Simulation summary

Q: What does PBEsol on r2SCAN+rVV10 geometries give for B in place of Al paired with O in place of N at the 180° domain wall on (11-20) in wurtzite AlN (the armchair inversion boundary, charge +1, defect at (0.333, 0.667, 0) and (-0.333, 0.333, 0) of the non-polar parent's cell, one defect per 107 Å² of wall, wall moving held flat) (remark: not checked against measurements; uncorrected for its images' field, which can attract the wall)?
A: The overall DW propagation barrier across the defect site (easier direction) is 2.546 eV and the overall activation energy for the domain wall to cross the defect, harder direction is 2.772 eV.

Q: What does PBEsol on r2SCAN+rVV10 geometries give for Mg substituting for Ti at the head-to-tail 90° (101) domain wall in tetragonal PbTiO3 (charge: -2, defect position (nonpolar parent cell): (0.5, 0.5, 0.5), domain-wall area per defect: 89 Å²) (remark: not checked against measurements; the periodic cell distorts the wall's potential step; uncorrected for its images' field, which can attract the wall; a lower bound)?
A: The overall DW propagation barrier across the defect site (easier direction) is 0.179 eV and the overall activation energy for the domain wall to cross the defect, harder direction is 0.181 eV.

Q: What does r2SCAN+rVV10 give for Sc substituting for Al paired with O substituting for N at the 180° domain wall on (21-30) in wurtzite AlN (stepped IDB* (a kink each 2½ cells), propagating through movement of those kinks, net defect charge +1, defect coordinates (0.333, 0.667, 0) and (-0.333, 0.333, 0) referred to the cell of the nonpolar parent phase, one defect in each 82 Å² of wall) (remark: not checked against measurements; uncorrected for its images' field, which can attract the wall)?
A: The overall DW propagation barrier across the defect site (easier direction) is 1.269 eV and the overall activation energy for the domain wall to cross the defect, harder direction is 1.271 eV.

Q: What does r2SCAN+rVV10 give for Si(Hf) substitutional point defect at the 180° domain wall with (110) wall plane in FE orthorhombic Pca2_1 HfO2 (with the tetragonal pattern reversed and the polar layers in register, charge 0, defect at (0, 0, 0) of the non-polar parent's cell, one defect per 73 Å² of wall, wall moving with oxygen crossing the cation plane) (remark: not checked against measurements; depends on the cell's width)?
A: The overall DW propagation barrier across the defect site (easier direction) is 0.781 eV, the overall activation energy for the domain wall to cross the defect, harder direction is 1.024 eV and the pristine-wall migration barrier for the same area of wall is 0.264 eV.

Task: estimate the r2SCAN on r2SCAN+rVV10 geometries result for Sc in place of Ga paired with a vacancy of N at the 180° domain wall on (21-30) in wurtzite GaN (an IDB* with a kink every 2½ cells, whose step moves those kinks, charge +1, defect at (0.333, 0.667, 0) and (-0.333, 0.333, 0) of the non-polar parent's cell, one defect per 87 Å² of wall) (remark: not checked against measurements; uncorrected for its images' field, which can attract the wall).
Answer: overall DW propagation barrier across the defect site (easier direction) 1.598 eV and overall activation energy for the domain wall to cross the defect, harder direction 1.601 eV

Q: What does HSE06 on r2SCAN+rVV10 geometries give for two paired substitutional Sc on Al sites at the 180° domain boundary on the (10-10) plane in wurtzite AlN (IDB* zigzag boundary, defect charge q = 0, at (0.333, 0.667, 0) and (-0.667, -0.333, 0) in units of the non-polar parent's lattice vectors, sheet density of one defect per 93 Å², wall translated with a flat profile) (remark: not checked against measurements)?
A: The overall DW propagation barrier across the defect site (easier direction) is 3.142 eV, the overall activation energy for the domain wall to cross the defect, harder direction is 3.208 eV and the pristine-wall migration barrier for the same area of wall is 3.071 eV.

Task: estimate the LDA on r2SCAN+rVV10 geometries result for La replacing a host Hf atom at the head-to-tail 90° domain wall lying in the (011) plane of orthorhombic Hf0.5Zr0.5O2 (Pca2_1, No. 29) (a twin that exchanges b and c, by the operation (a,c,b), cations ordered in planes that alternate along a, charge -1, defect at (0, 0, 0) of the non-polar parent's cell, one defect per 75 Å² of wall, wall moving with oxygen staying in its cation tetrahedron) (remark: not checked against measurements; the periodic cell distorts the wall's potential step; the wall slides freely from some places; uncorrected for its images' field, which can attract the wall).
Answer: overall DW propagation barrier across the defect site (easier direction) 0.302 eV and overall activation energy for the domain wall to cross the defect, harder direction 0.500 eV

Q: What does PBEsol on r2SCAN+rVV10 geometries give for Y on the Hf sublattice paired with a missing O atom at the 180° ferroelectric domain wall on (100) in polar orthorhombic (Pca2₁) HfO2 (defect complex of charge +1 at (0, 0, 0) and (0.25, -0.25, 0.25) in the paraelectric parent cell, 3-coordinated O site, one per 51 Å² of wall, tetragonal pattern unreversed, polar layers unshifted, oxygen staying within its cation tetrahedron as the wall advances) (remark: not checked against measurements; the defect changes its form as the wall passes; a layer can be half reversed, so the wall's places are only nominal; the wall slides freely from some places; the fixed cell favours places midway through a step; depends on the cell's width; uncorrected for its images' field, which can attract the wall)?
A: The overall DW propagation barrier across the defect site (easier direction) is 0.767 eV and the overall activation energy for the domain wall to cross the defect, harder direction is 0.892 eV.

Task: estimate the r2SCAN+rVV10 result for Na substituting for Pb at the head-to-tail 90° (101) domain wall in tetragonal PbTiO3 (charge: -1, defect position (nonpolar parent cell): (0, 0, 0), domain-wall area per defect: 89 Å²) (remark: not checked against measurements; the periodic cell distorts the wall's potential step; uncorrected for its images' field, which can attract the wall; a lower bound).
Answer: overall DW propagation barrier across the defect site (easier direction) 0.109 eV and overall activation energy for the domain wall to cross the defect, harder direction 0.145 eV

Task: estimate the r2SCAN on r2SCAN+rVV10 geometries result for Gd replacing a host Hf atom at the head-to-tail 90° domain wall lying in the (011) plane of orthorhombic HfO2 (Pca2_1, No. 29) (b↔c twin, twin operation (a,c,b), charge state -1, defect at (0, 0, 0) in the nonpolar parent cell, wall area 74 Å² per defect, O atoms remain in their cation tetrahedra during wall motion) (remark: not checked against measurements; the periodic cell distorts the wall's potential step; the wall slides freely from some places; uncorrected for its images' field, which can attract the wall).
Answer: overall DW propagation barrier across the defect site (easier direction) 0.251 eV and overall activation energy for the domain wall to cross the defect, harder direction 0.289 eV

Task: estimate the r2SCAN on r2SCAN+rVV10 geometries result for Sr(Hf) substitutional point defect at the 180° domain wall with (010) wall plane in FE orthorhombic Pca2_1 HfO2 (tetragonal mode in phase across the wall, in-register polar layers, -2 charge state, defect position (0, 0, 0) in nonpolar parent cell units, one defect every 53 Å² of wall, non-crossing wall motion (O within its cation tetrahedron)) (remark: not checked against measurements; the wall slides freely from some places; uncorrected for its images' field, which can attract the wall).
Answer: overall DW propagation barrier across the defect site (easier direction) 0.458 eV and overall activation energy for the domain wall to cross the defect, harder direction 0.460 eV

Task: estimate the PBEsol on r2SCAN+rVV10 geometries result for a pair of Mg and Hf atoms, each substituting for Al, at the 180° domain wall on the (21-30) plane of wurtzite AlN (stepped IDB* (a kink each 2½ cells), propagating through movement of those kinks, net defect charge 0, defect coordinates (0.333, 0.667, 0) and (-0.667, -0.333, 0) referred to the cell of the nonpolar parent phase, one defect in each 82 Å² of wall) (remark: not checked against measurements).
Answer: overall DW propagation barrier across the defect site (easier direction) 1.060 eV, overall activation energy for the domain wall to cross the defect, harder direction 1.122 eV and pristine-wall migration barrier for the same area of wall 0.940 eV

Task: estimate the LDA on r2SCAN+rVV10 geometries result for Al on the Hf sublattice paired with a missing O atom at the 180° ferroelectric domain wall on (010) in polar orthorhombic (Pca2₁) HfO2 (Pbca-type DW (tetragonal-mode reversal, no polar-layer shift), charge state +1, complex at (0, 0, 0) and (0.25, -0.25, -0.25) of the nonpolar parent, 3-coordinate O site, 53 Å² of DW per complex, DW migration with O crossing the cation plane) (remark: not checked against measurements; a well on the path isn't counted; uncorrected for its images' field, which can attract the wall).
Answer: overall DW propagation barrier across the defect site (easier direction) 1.014 eV and overall activation energy for the domain wall to cross the defect, harder direction 1.775 eV

Q: What does HSE06 on r2SCAN+rVV10 geometries give for a proton bound to O at the head-to-tail 90° domain wall on (011) in polar orthorhombic (Pca21) HfO2 (a twin that exchanges b and c, by the operation (a,c,b), charge +1, defect at (0.25, 0.75, 0.75) of the non-polar parent's cell, 3-fold O site, one defect per 74 Å² of wall, wall moving with oxygen staying in its cation tetrahedron) (remark: not checked against measurements; the periodic cell distorts the wall's potential step; the wall slides freely from some places; uncorrected for its images' field, which can attract the wall)?
A: The overall DW propagation barrier across the defect site (easier direction) is 0.383 eV and the overall activation energy for the domain wall to cross the defect, harder direction is 0.616 eV.

Task: estimate the HSE06 on r2SCAN+rVV10 geometries result for a vacant O site at the 180° domain wall lying in the (010) plane of the polar o-phase (Pca2₁) of Hf0.5Zr0.5O2 (with the tetragonal pattern kept and the polar layers in register, cations ordered in planes that alternate along c, at +1% biaxial strain across the polar axis, charge +2, defect at (0.25, 0.75, 0.25) of the non-polar parent's cell, 3-fold O site, one defect per 53 Å² of wall, wall moving with oxygen staying in its cation tetrahedron) (remark: not checked against measurements; the periodic cell distorts the wall's potential step; the wall slides freely from some places; uncorrected for its images' field, which can attract the wall).
Answer: overall DW propagation barrier across the defect site (easier direction) 0.657 eV and overall activation energy for the domain wall to cross the defect, harder direction 0.669 eV

Q: What does r2SCAN on r2SCAN+rVV10 geometries give for Al on the Hf sublattice paired with a missing O atom at the 180° ferroelectric domain wall on (100) in polar orthorhombic (Pca2₁) Hf0.5Zr0.5O2 (tetragonal pattern preserved, polar layers aligned, layered cation ordering along c, charge state +1, defect at (0, 0, 0) and (0.25, -0.25, -0.25) in the nonpolar parent cell, 3-fold coordinated O site, one defect per 51 Å² of wall area, wall motion with O remaining inside its cation tetrahedron) (remark: not checked against measurements; the wall slides freely from some places; the fixed cell favours places midway through a step; depends on the cell's width; uncorrected for its images' field, which can attract the wall)?
A: The overall DW propagation barrier across the defect site (easier direction) is 0.685 eV and the overall activation energy for the domain wall to cross the defect, harder direction is 1.192 eV.

Q: What does PBEsol on r2SCAN+rVV10 geometries give for a vacancy of O at the 180° domain wall on (010) in polar orthorhombic (Pca21) HfO2 (with the tetragonal pattern kept and the polar layers in register, charge +2, defect at (0.25, 0.25, 0.25) of the non-polar parent's cell, 4-fold O site, one defect per 53 Å² of wall, wall moving with oxygen staying in its cation tetrahedron) (remark: not checked against measurements; the wall slides freely from some places; uncorrected for its images' field, which can attract the wall)?
A: The overall DW propagation barrier across the defect site (easier direction) is 0.992 eV and the overall activation energy for the domain wall to cross the defect, harder direction is 0.992 eV.

Task: estimate the r2SCAN on r2SCAN+rVV10 geometries result for N in place of O at the 180° domain wall on (010) in polar orthorhombic (Pca21) Hf0.5Zr0.5O2 (with the tetragonal pattern kept and the polar layers in register, cations ordered in planes that alternate along c, at +1% biaxial strain across the polar axis, charge -1, defect at (0.25, 0.75, 0.25) of the non-polar parent's cell, 3-fold O site, one defect per 53 Å² of wall, wall moving with oxygen staying in its cation tetrahedron) (remark: not checked against measurements; the wall slides freely from some places; uncorrected for its images' field, which can attract the wall).
Answer: overall DW propagation barrier across the defect site (easier direction) 0.351 eV and overall activation energy for the domain wall to cross the defect, harder direction 0.365 eV

Q: What does LDA on r2SCAN+rVV10 geometries give for Al on the Zr sublattice paired with a missing O atom at the 180° ferroelectric domain wall on (100) in polar orthorhombic (Pca2₁) ZrO2 (defect complex of charge +1 at (0, 0, 0) and (0.25, -0.25, 0.25) in the paraelectric parent cell, 3-coordinated O site, one per 51 Å² of wall, tetragonal pattern unreversed, polar layers unshifted, oxygen staying within its cation tetrahedron as the wall advances) (remark: not checked against measurements; the defect partly reverses its neighbours; the wall slides freely from some places; the fixed cell favours places midway through a step; depends on the cell's width; only estimated from the clean wall's barrier; uncorrected for its images' field, which can attract the wall)?
A: The overall DW propagation barrier across the defect site (easier direction) is 0.429 eV and the overall activation energy for the domain wall to cross the defect, harder direction is 0.744 eV.

Task: estimate the r2SCAN on r2SCAN+rVV10 geometries result for Mg substituting for Al paired with O substituting for N at the 180° domain wall on (10-10) in wurtzite AlN (IDB* zigzag boundary, defect charge q = 0, at (0.333, 0.667, 0) and (-0.333, 0.333, 0) in units of the non-polar parent's lattice vectors, sheet density of one defect per 93 Å², wall translated with a flat profile) (remark: not checked against measurements).
Answer: overall DW propagation barrier across the defect site (easier direction) 3.314 eV, overall activation energy for the domain wall to cross the defect, harder direction 3.348 eV and pristine-wall migration barrier for the same area of wall 3.110 eV

Q: What does PBEsol on r2SCAN+rVV10 geometries give for Y in place of Al paired with O in place of N at the 180° domain wall on (10-10) in wurtzite AlN (the zigzag inversion boundary IDB*, charge +1, defect at (0.333, 0.667, 0) and (-0.333, 0.333, 0) of the non-polar parent's cell, one defect per 93 Å² of wall, wall moving held flat) (remark: not checked against measurements; uncorrected for its images' field, which can attract the wall)?
A: The overall DW propagation barrier across the defect site (easier direction) is 3.077 eV and the overall activation energy for the domain wall to cross the defect, harder direction is 3.108 eV.

Q: What does r2SCAN on r2SCAN+rVV10 geometries give for Mn in place of Ti at the head-to-tail 90° domain wall on (101) in tetragonal PbTiO3 (charge 0, defect at (0.5, 0.5, 0.5) of the non-polar parent's cell, one defect per 89 Å² of wall) (remark: not checked against measurements; a lower bound)?
A: The overall DW propagation barrier across the defect site (easier direction) is 0.119 eV, the overall activation energy for the domain wall to cross the defect, harder direction is 0.151 eV and the pristine-wall migration barrier for the same area of wall is 0.047 eV.

Task: estimate the LDA on r2SCAN+rVV10 geometries result for Mg substituting for Ga paired with O substituting for N at the 180° domain wall on (10-10) in wurtzite GaN (IDB* zigzag boundary, defect charge q = 0, at (0.333, 0.667, 0) and (-0.333, 0.333, 0) in units of the non-polar parent's lattice vectors, sheet density of one defect per 99 Å², wall translated with a flat profile) (remark: not checked against measurements).
Answer: overall DW propagation barrier across the defect site (easier direction) 3.764 eV, overall activation energy for the domain wall to cross the defect, harder direction 3.767 eV and pristine-wall migration barrier for the same area of wall 3.459 eV

Task: estimate the PBEsol on r2SCAN+rVV10 geometries result for the Y_Hf–V_O defect pair at a 90° head-to-tail domain wall on the (011) plane of ferroelectric Hf0.5Zr0.5O2 (Pca21) (a twin that exchanges b and c, by the operation (a,c,b), cations ordered in planes that alternate along a, charge +1, defect at (0, 0, 0) and (0.25, -0.25, -0.25) of the non-polar parent's cell, 3-fold O site, one defect per 75 Å² of wall, wall moving with oxygen staying in its cation tetrahedron) (remark: not checked against measurements; the periodic cell distorts the wall's potential step; the wall slides freely from some places; only estimated from the clean wall's barrier; uncorrected for its images' field, which can attract the wall).
Answer: overall DW propagation barrier across the defect site (easier direction) 0.667 eV and overall activation energy for the domain wall to cross the defect, harder direction 0.668 eV